First-principles data

We ran optB88-vdW on the gallium niobium oxide GaNbO4 in P1 (P1 order with 62% unlike pairs) (remark: doubtful: it includes the strain energy of another functional's geometry) and found that its relative energy vs. C2/m ordering is 64.45 meV per atom.

We ran HSE03 on HfZr2CrC4 in P-1 (P-1 order) (remark: doubtful: it includes the strain energy of another functional's geometry) and found that its relative energy vs. C2/m ordering is 6.815 meV per atom.